Calculations on an isolated slab of 6 cation layers cleaved from bulk Fm-3m fluorite CeO2 parallel to (100) (with 2 H2O taken up on each face per 29 Å² cell) with HSE06 on r²SCAN+rVV10 geometries (remark: not checked against measurements; sensitive to the arrangement of H) yield an absolute difference in E_vac between the top and bottom surfaces of 0.00 eV and an ionisation energy change ΔIE from the bare film (bulk band-edge reference, two-face average) of -1.30 eV. With transition-state theory with Eckart tunneling on ωB97M-V//ωB97X-D3(BJ), we obtain for the gas-phase ligand exchange Si(CH3)3(N(CH3)2) + AlCl3 → SiCl(CH3)2(N(CH3)2) + Al(CH3)Cl2 (remark: not checked against measurements; the pair may be trapped as a complex) a common logarithm of the high-pressure limiting rate coefficient in cm³ molecule⁻¹ s⁻¹ at 100 °C of -23.4, a common logarithm of the high-pressure limiting rate coefficient in cm³ molecule⁻¹ s⁻¹ at 200 °C of -21.7, a common logarithm of the high-pressure limiting rate coefficient in cm³ molecule⁻¹ s⁻¹ at 300 °C of -20.6 and a common logarithm of the high-pressure limiting rate coefficient in cm³ molecule⁻¹ s⁻¹ at 400 °C of -19.8. With optB88-vdW//rev-vdW-DF2, we obtain for the SiCl3N(C(CH3)(NCH3))(CH3) fragment on Ni–Si-terminated NiSi (111) (remark: the same calculation in rev-vdW-DF2 missed its lab check; a lower, chelated state may have been missed) an adsorption energy, with more negative values meaning stronger binding of -1.35 eV and a formation energy with respect to gaseous CH4, NH3, SiH4, HCl and H2 of -0.05 eV. With PBE0-D3(BJ), we obtain for the gas-phase reaction CF2 → CF + F an initial-state C-F bond length for the ligand that is lost of 1.296 Å, a Σ(Wiberg-Mayer bond orders) to the leaving ligand of 1.15, a relaxed force constant of the cleaved bond, before cleavage of 601 N/m, a Q_Bader(L), L = leaving ligand, reactant geometry of -0.68 e and a D_e to unrelaxed fragments of 518 kJ/mol. With r²SCAN with HSE06 band edges, we obtain for Re_Si in diamond cubic Si (Fd-3m, #227) (in the growth that favours it most, with chemical potentials relative to the elements of -1.16 eV for Re and 0 eV for Si) (remark: not checked against measurements) a formation energy in the +1 charge state with the Fermi level at the valence band maximum of 3.90 eV, a formation energy in the 0 charge state with the Fermi level at the valence band maximum of 4.03 eV, a formation energy in the -1 charge state with the Fermi level at the valence band maximum of 4.51 eV, a formation energy in the -2 charge state with the Fermi level at the valence band maximum of 6.18 eV and a defect formation enthalpy with the Fermi energy at midgap of 3.94 eV. Calculations on InP (F-43m) with S on 6.25% of the P sites (1.2×10²¹ cm⁻³) (periodic array of neutral dopants, at the undoped r2SCAN+rVV10 lattice, no spin-orbit coupling) with HSE06 on r²SCAN geometries (remark: this method missed its lab check) yield an increase in the optical gap ΔE_g,opt (undoped host, rigid bands, equal electron density) of 1.220 eV, a rigid-band conductivity effective mass of the pure host at the same free-electron density of 0.293 mₑ and a rigid-band unscreened plasma energy of the pristine host at equal electron density of 2.40 eV. With ωB97X-D3(BJ), we obtain for gaseous WO2Cl (name: chlorodioxotungsten) a W partial atomic charge (Hirshfeld) of 0.77 e, a partial charge per O atom (Hirshfeld) of -0.32 e, a Cl partial atomic charge (Hirshfeld) of -0.12 e, a Hirshfeld spin population on the W atom of 0.98, a Hirshfeld spin population on each O atom of 0.00 and a Hirshfeld spin population on the Cl atom of 0.01. Calculations on the Σ25 (534)[11-2] symmetric tilt grain boundary in CsCl-type RhAl with RPBE (remark: not checked against measurements) yield an interfacial work of separation of 2.56 J/m^2. With ωB97M-V//r²SCAN+rVV10, we obtain for the etch step (*O)SiF3 + H2O(g) → *OH + SiF3(OH)(g) (H2O breaking the last Si-O back bond; once the site has reacted with 2 HF) on a-SiO2, surface OH number density = 4.1 per nm² (at a site where one Si atom starts bonded to F at 1.57, F at 1.57, F at 1.57, O at 1.59 Å, 1.45 nm² cell) (remark: not checked against measurements; one patch of a glass that a learned potential made; one site of one small amorphous model; the surface is metastable, as it has a lower form) an E_ads of the reactant prior to reaction (more negative = stronger binding) of -0.80 eV, an E_rxn, isolated reactants to isolated products of 0.30 eV, a reaction energy ΔE = E(separated products) − E(separated reactants), best site found of 0.23 eV, a reaction energy before product desorption, relative to the separated reactants of -0.32 eV and a reaction energy of the product desorption step of 0.62 eV. Calculations on NF3 adsorbed on Ge(100)-(2×1), with one Cl on each dimer atom (coverage 0.78 per nm², reacted: split into NF2 (on Ge) and F (on Ge), 1 F-N bond opened) with HSE06-D3//r²SCAN+rVV10 (remark: not checked against measurements; other products may be lower) yield an energy of reactive adsorption from the gas phase, negative for exothermic adsorption of -1.00 eV. With transition-state theory on rev-vdW-DF2//r²SCAN+rVV10, we obtain for the reaction InCp → In* + C5H5* (InCp = (cyclopentadienyl)indium) on bare Mo(110) (1.12 nm² cell, gas at 10 Pa) (remark: this method missed its lab check on sticking probabilities; a higher saddle may lie on the way) a log10 of the reverse rate constant in s⁻¹ at 250 °C of 1.0 and a log10 of the fraction of impinging molecules that react at 250 °C of 0.0. Calculations on gaseous La(SMe)3 with PBE0-D3(BJ) yield a R(La-S), central atom-ligand of 2.664 Å, a q(La) of the central atom, IAO of 0.91 e and a QTAIM atomic charge q(La) at the central atom of 1.90 e. Calculations on an O vacancy in amorphous In-Ga-Zn oxide (In:Ga:Zn = 1:2:1) (171-atom sample no. 2, Fermi level at the conduction band minimum, against ½O2) with DFT-r2SCAN (remark: a learned potential made the glass; not checked against measurements) yield a defect formation energy at the lowest-energy site, q = 0 of 2.68 eV. Calculations on O interstitial in amorphous In-Ga-Zn-O (In:Ga:Zn = 5:1:3) (at a site where it rests at charge 0 as a peroxide ion, with O bonded to In at 2.15 Å, In at 2.15 Å, Ga at 2.33 Å, and O bonded to Ga at 1.91 Å, In at 2.51 Å) with HISS (remark: a learned potential made the glass; not checked against measurements, and a related check on crystals missed; a single hole may be bound too weakly; one site in one model) yield a correlation energy U including structural relaxation of -0.69 eV. With a collision-limit estimate on CCSD(T)//PBE0-D3(BJ), we obtain for the gas-phase reaction MoO2Cl2(OMe2) → MoO2Cl2 + Me2O (remark: not checked against measurements) a log10 of the upper-bound first-order rate constant (s⁻¹) in the high-pressure limit at 200 °C of 12.3. Calculations on F_i in B20 RuSi with r²SCAN with HSE06 band edges (remark: a lower state may be missing; this method missed its lab check) yield a highest thermodynamically stable charge state of 1 e and a lowest stable charge state of 0.00 e. Calculations on free-standing ZrO2(111) (cubic P-43m parent phase, thickness of 5 cation layers) (at -6% biaxial strain, bare, held to its symmetry) with r²SCAN+rVV10 (remark: not checked against measurements; includes the effect of the field from its faces' net charge; keeps its phase only while its symmetry is held) yield an excess normal force per unit width per face along the 6.79 Å cell edge (positive in tension) of 2.41 N/m, an excess stress per surface transverse to the 6.79 Å cell edge (positive values tensile) of 2.39 N/m and a per-face excess shear stress magnitude along the 6.79 Å cell vector of 0.02 N/m. Calculations on hexagonal Ba2NiSi3 (P-62m, #189) (r2SCAN structure) with DFT-r2SCAN yield a specific Sharvin conductance, (0001) plane of 0.414 ×10¹⁵ S/m², a specific Sharvin conductance, (10-10) plane of 0.120 ×10¹⁵ S/m², a specific Sharvin conductance, (11-20) plane of 0.120 ×10¹⁵ S/m² and a specific Sharvin conductance, (10-11) plane of 0.390 ×10¹⁵ S/m². With DFT-r2SCAN, we obtain for NaTl-type LiCd (Fd-3m, #227) (r2SCAN structure) a ρ₀λ figure of merit in the constant-mean-free-path approximation of 10.1 ×10⁻¹⁶ Ω m². Calculations on SiMe3Cl adsorbed on diamond(100)-(2×1), with one H on each dimer atom (coverage 0.99 per nm², intact) with r²SCAN+rVV10 (remark: not checked against measurements) yield an E_ad (negative values indicate attraction to the surface) of -0.36 eV. Calculations on Sc_Ga-V_N in wurtzite GaN (P63mc, #186) (net spin 0 μB at charge +3 and 1 μB at charge +2, in a metastable form at charge +3) with DFT-r2SCAN (remark: the pair isn't bound at some charges; one charge would lose its carrier to a band) yield a ΔQ (+3/+2) of 3.31 amu^½ Å and a largest single-atom relaxation between charge states +3 and +2 of 0.23 Å. Calculations on the wet-etch step in which aqueous OH⁻ breaks the Si-N bond of the SiCN cluster model Si(OH)3-NHSi(CH3)3 (3 further explicit waters, etchant at 1 mol/L, associative path) with r²SCAN-D4/SMD//B3LYP-D4 (remark: this method missed its lab check; the change with temperature is unreliable; ωB97M-V's Si-N barriers are far below those from measured etch rates) yield a log10 of the per-bond transition state theory rate in s⁻¹ at 80 °C in 1 M etchant of 4.6. With optB88-vdW//rev-vdW-DF2, we obtain for Al(CH3)2Cp adsorbed on Al-terminated Al3Ta(110) (remark: the same calculation in rev-vdW-DF2 missed its lab check; some starts fell apart, so it may be short-lived) a formation energy (against Al(CH3)2Cp(g)) of -1.47 eV and an E_f [reference phases: Al(s), CH4(g), H2(g)] of 5.37 eV. With rev-vdW-DF2, we obtain for the reaction cyclo[CCHCHCHCH]* → cyclo[CCCHCHCH]* + H* on Al/Sc-terminated Al3Sc(111) precovered with 13.8 Al per nm² (1.16 nm² cell) (remark: not checked against measurements; the surface itself rearranges; an adsorbed state may be short-lived) a reaction energy for separately adsorbed reactants and products of 0.25 eV. Calculations on an O atom (bonded to 2 In and 1 Ga; 2.81 Å from the defect) at an O vacancy (charge 0; the missing O was bonded to 3 In and 1 Ga; nearest metals In at 1.7 Å, Ga at 1.7 Å, In at 2.6 Å, In at 2.8 Å and In at 3.5 Å) in a-In–Ga–Zn–O with cation ratio In:Ga:Zn = 3:1:1 with HSE06 on r²SCAN geometries (remark: such values missed their lab check; a learned potential made the glass; the sign means little, as η is near 1) yield an electric quadrupole coupling constant C_Q of the O-17 nucleus of 4.87 MHz. Calculations on the reaction Zr(NMe2)4 → C8H23N4Zr* + H* (by C-H scission; Zr(NMe2)4 = tetrakis(dimethylamido)zirconium) at a full inhibitor layer of acetic acid (bound by AcOH → C2H3O2* + ½ H2; 7.4 per nm²) on bare W(110) (1.48 nm² cell, gas at 10 Pa) with transition-state theory on optB88-vdW//r²SCAN+rVV10 (remark: not checked against measurements; assumes that the H is carried off; the inhibitors move aside, over an unknown barrier; with estimated vibrations) yield a log₁₀ of the net reaction rate per surface site (s⁻¹) at 150 °C, side reactions ignored of -30.0, a log₁₀ of the net reaction rate per surface site (s⁻¹) at 250 °C, side reactions ignored of -25.6 and a log₁₀ of the net reaction rate per surface site (s⁻¹) at 350 °C, side reactions ignored of -22.6. Calculations on an O vacancy near the interface of amorphous SiO2 on amorphous InGaZnO4 (5.9 Å into the amorphous SiO2 from interface 2, total charge 0, reaction: Si-Si + H2 → Si-H + H-Si) with r²SCAN + transition-state theory with a kT/h prefactor (remark: one path at one site in one model; may include a change elsewhere in the stack; not checked against measurements) yield a log₁₀ of the forward reaction rate (s⁻¹) including zero-point energy at 125 °C of -19.3, a log₁₀ of the forward reaction rate (s⁻¹) including zero-point energy at 400 °C of -5.9, a log10 of the ZPE-corrected reverse rate constant in s⁻¹ at 125 °C of -11.4 and a log10 of the ZPE-corrected reverse rate constant in s⁻¹ at 400 °C of -1.2. With detailed balance with unit sticking on rev-vdW-DF2, we obtain for CH2CO adsorbed on Pt(111) (remark: this method missed its lab check on binding energies) a log10 k_des (s⁻¹) at 200 °C of -1.5, a log10 k_des (s⁻¹) at 300 °C of 1.7 and a log10 k_des (s⁻¹) at 400 °C of 4.0. Calculations on the gas-phase DI channel e⁻ + AlBrI → 2e⁻ + AlBr⁺ + I with PBE0-D3(BJ)//ωB97X-D3(BJ) (remark: not checked against measurements) yield a thermochemical onset at 0 K of 10.72 eV. With DFT-HSE06, we obtain for interstitial H near the interface of GeO2 on Ge(001) (6.3 Å into the Ge from interface 1, bonded to 2 Ge at charge +1, bonded to 1 Ge at charge -1) (remark: one site in one model; a metastable level; this method missed its lab check; includes rebonding) a vertical transition level relative to the Ge valence band maximum, q = +1 → 0 of 0.60 eV, an E(q = 0, geometry of q = +1) − E(q = 0, relaxed geometry) of 0.08 eV and a ΔQ (+1/0) of 7.8 amu^½ Å. Calculations on N_i in cubic In4AsP3 (P-43m, #215) (an ordered alloy) with DFT-HSE06 (remark: a lower state may be missing; this method missed its lab check) yield a highest thermodynamically stable charge state of 1 e and a lowest stable charge state of 0.00 e. With harmonic transition-state theory on optB88-vdW//rev-vdW-DF2, we obtain for the reaction Al(N(CH3)2)I2* → Al(N(CH3)2)I* + I* on Al-terminated θ-CuAl2(001) (remark: the same calculation in rev-vdW-DF2 missed its lab check on barriers) a lg(k_fwd/s⁻¹) at 200 °C of 11.7, a lg(k_fwd/s⁻¹) at 300 °C of 11.8, a lg(k_fwd/s⁻¹) at 400 °C of 11.9, a log10 of the reverse reaction rate per site in s⁻¹ at unit coverages and 300 °C of 10.2 and a log10 of the probability of reaction per surface impingement from the gas at 300 °C of 0.0.